Computed values

- an isolated pair of neutral Co and In atoms, lowest electronic state found, relative to the separate atoms: scalar-relativistic Hartree-Fock (remark: not checked against measurements) interaction energy ΔE_int at 1.3 Å 45.97 eV, interaction energy ΔE_int at 1.4 Å 30.79 eV, interaction energy ΔE_int at 1.5 Å 20.83 eV, interaction energy ΔE_int at 1.6 Å 14.37 eV, interaction energy ΔE_int at 1.8 Å 7.215 eV, interaction energy ΔE_int at 2 Å 3.585 eV
- an isolated pair of neutral Ni and Rh atoms, lowest electronic state found, relative to the separate atoms: scalar-relativistic Hartree-Fock (remark: not checked against measurements) interaction energy ΔE_int at 0.3 Å 8036.2 eV, interaction energy ΔE_int at 0.35 Å 5399.5 eV, interaction energy ΔE_int at 0.4 Å 3740.1 eV, interaction energy ΔE_int at 0.45 Å 2675.8 eV, interaction energy ΔE_int at 0.5 Å 1968.1 eV, interaction energy ΔE_int at 0.6 Å 1033.3 eV
- isolated Na⁰–Rh⁰ atom pair, ΔE = E_pair − ΣE_atom, lowest electronic state identified: scalar-relativistic Hartree-Fock (remark: not checked against measurements) interaction energy ΔE_int at 1.8 Å 3.572 eV, interaction energy ΔE_int at 2 Å 1.736 eV, interaction energy ΔE_int at 2.2 Å 0.760 eV, interaction energy ΔE_int at 2.4 Å 0.225 eV
- an isolated pair of neutral V and Cr atoms, lowest electronic state found, relative to the separate atoms: scalar-relativistic LDA (remark: not checked against measurements) interaction energy ΔE_int at 1.8 Å -3.677 eV
- isolated O⁰–O⁰ atom pair, ΔE = E_pair − ΣE_atom, lowest electronic state identified: scalar-relativistic ωB97M-V (remark: not checked against measurements; the basis may hold a barely bound electron too tightly) interaction energy ΔE_int at 0.7 Å 36.65 eV
- isolated Na⁰–Sr⁰ atom pair, ΔE = E_pair − ΣE_atom, lowest electronic state identified: scalar-relativistic PBE0 (remark: not checked against measurements) interaction energy ΔE_int at 1.1 Å 58.90 eV, interaction energy ΔE_int at 1.2 Å 42.02 eV, interaction energy ΔE_int at 1.3 Å 30.08 eV, interaction energy ΔE_int at 1.4 Å 21.50 eV, interaction energy ΔE_int at 1.5 Å 15.49 eV, interaction energy ΔE_int at 1.6 Å 11.29 eV
- isolated Co⁰–Pd⁰ atom pair, ΔE = E_pair − ΣE_atom, lowest electronic state identified: scalar-relativistic CCSD(T) (remark: not checked against measurements) interaction energy ΔE_int at 0.3 Å 7946.2 eV, interaction energy ΔE_int at 0.35 Å 5338.5 eV, interaction energy ΔE_int at 0.4 Å 3704.7 eV, interaction energy ΔE_int at 0.45 Å 2654.1 eV, interaction energy ΔE_int at 0.5 Å 1952.4 eV, interaction energy ΔE_int at 0.6 Å 1029.6 eV
- isolated He⁰–Tl⁰ atom pair, ΔE = E_pair − ΣE_atom, lowest electronic state identified: scalar-relativistic ωB97M-V (remark: not checked against measurements; lacks spin-orbit coupling, which matters here) interaction energy ΔE_int at 2 Å 0.706 eV, interaction energy ΔE_int at 2.2 Å 0.340 eV, interaction energy ΔE_int at 2.4 Å 0.156 eV, interaction energy ΔE_int at 2.6 Å 0.065 eV, interaction energy ΔE_int at 2.8 Å 0.022 eV
- isolated Cu⁰–Re⁰ atom pair, ΔE = E_pair − ΣE_atom, lowest electronic state identified: scalar-relativistic CCSD(T) (remark: not checked against measurements; lacks spin-orbit coupling, which matters here) interaction energy ΔE_int at 1.3 Å 36.98 eV, interaction energy ΔE_int at 1.4 Å 23.63 eV, interaction energy ΔE_int at 1.6 Å 9.546 eV, interaction energy ΔE_int at 1.8 Å 3.122 eV, interaction energy ΔE_int at 2 Å 0.395 eV, interaction energy ΔE_int at 2.2 Å -0.683 eV
- isolated Ca⁰–Tl⁰ atom pair, ΔE = E_pair − ΣE_atom, lowest electronic state identified: scalar-relativistic r²SCAN (remark: not checked against measurements; lacks spin-orbit coupling, which matters here) interaction energy ΔE_int at 2.8 Å -0.512 eV
- isolated Sn⁰–Sn⁰ atom pair, ΔE = E_pair − ΣE_atom, lowest electronic state identified: scalar-relativistic LDA (remark: not checked against measurements) interaction energy ΔE_int at 0.8 Å 700.6 eV, interaction energy ΔE_int at 0.9 Å 446.2 eV, interaction energy ΔE_int at 1 Å 282.5 eV, interaction energy ΔE_int at 1.1 Å 178.2 eV, interaction energy ΔE_int at 1.2 Å 112.7 eV, interaction energy ΔE_int at 1.3 Å 71.65 eV
- an isolated pair of neutral F and Zr atoms, lowest electronic state found, relative to the separate atoms: scalar-relativistic Hartree-Fock (remark: not checked against measurements) interaction energy ΔE_int at 0.45 Å 1001.5 eV, interaction energy ΔE_int at 0.5 Å 749.0 eV, interaction energy ΔE_int at 0.6 Å 428.5 eV, interaction energy ΔE_int at 0.7 Å 242.0 eV, interaction energy ΔE_int at 0.8 Å 137.7 eV, interaction energy ΔE_int at 0.9 Å 80.17 eV
- isolated Fe⁰–I⁰ atom pair, ΔE = E_pair − ΣE_atom, lowest electronic state identified: scalar-relativistic ωB97M-V (remark: not checked against measurements) interaction energy ΔE_int at 0.7 Å 656.4 eV, interaction energy ΔE_int at 0.8 Å 406.4 eV, interaction energy ΔE_int at 0.9 Å 258.7 eV, interaction energy ΔE_int at 1 Å 163.9 eV, interaction energy ΔE_int at 1.1 Å 104.3 eV, interaction energy ΔE_int at 1.2 Å 68.35 eV
- isolated I⁰–W⁰ atom pair, ΔE = E_pair − ΣE_atom, lowest electronic state identified: scalar-relativistic LDA (remark: not checked against measurements) interaction energy ΔE_int at 0.9 Å 477.5 eV, interaction energy ΔE_int at 1 Å 304.8 eV, interaction energy ΔE_int at 1.1 Å 197.7 eV
- isolated Pd⁰–Ta⁰ atom pair, ΔE = E_pair − ΣE_atom, lowest electronic state identified: scalar-relativistic CCSD(T) (remark: not checked against measurements; lacks spin-orbit coupling, which matters here) interaction energy ΔE_int at 1.8 Å 0.996 eV
- isolated Co⁰–Sn⁰ atom pair, ΔE = E_pair − ΣE_atom, lowest electronic state identified: scalar-relativistic ωB97M-V (remark: not checked against measurements) interaction energy ΔE_int at 0.7 Å 629.4 eV, interaction energy ΔE_int at 0.8 Å 385.2 eV, interaction energy ΔE_int at 0.9 Å 244.8 eV, interaction energy ΔE_int at 1 Å 156.8 eV, interaction energy ΔE_int at 1.1 Å 100.0 eV, interaction energy ΔE_int at 1.2 Å 63.94 eV